Calculated properties

[r2SCAN+rVV10] cell of 16 CaO formula units in the NaCl structure with 4 Sr substituting for Ca, one quasi-random cell, stress-free, space group Fmm2 (remark: not checked against measurements): effective CN of Sr atoms = 6, greatest distance of any Sr atom from its ideal site = 0.04 Å, greatest distance of any O atom from its ideal site = 0.11 Å
[r2SCAN+rVV10] HfO2 + 6.25 at.% Sr (cation basis), orthorhombic Pbca, antipolar, with 3.12% of O sites empty to balance the dopant charge, epitaxially strained to the (111) plane of the polar phase at +2% biaxial strain, in its own lowest-energy orientation, single Hf30Sr2O62 SQS: average effective coordination number of Sr = 7.2, average bond length of Sr = 2.532 Å, average effective coordination number of Hf = 6.5, average bond length of Hf = 2.133 Å, average effective coordination number of O = 3.2, average bond length of O = 2.135 Å
[r2SCAN+rVV10] Sr,W co-doped antipolar orthorhombic Pbca ZrO2 with 3.12% Sr and 3.12% W on the cation sites, relaxed lattice parameters and positions (zero stress), one Zr30SrWO64 SQS, no configurational averaging: average effective coordination number of Sr = 6.9, average bond length of Sr = 2.396 Å, average effective coordination number of Zr = 6.7, average bond length of Zr = 2.148 Å, average effective coordination number of W = 6.5, average bond length of W = 1.981 Å
[r2SCAN+rVV10] tetragonal (P42/nmc) Hf0.5Zr0.5O2 with Sr on 6.25% of the cation sites and W on 6.25% of the cation sites, stress-free, one quasi-random Hf14Zr14Sr2W2O64 cell (remark: the tetragonal cell is distorted, and is tetragonal only on average): average effective coordination number of Sr = 7.7, average bond length of Sr = 2.445 Å, average effective coordination number of Hf = 6.4, average bond length of Hf = 2.130 Å, average effective coordination number of Zr = 6.4, average bond length of Zr = 2.141 Å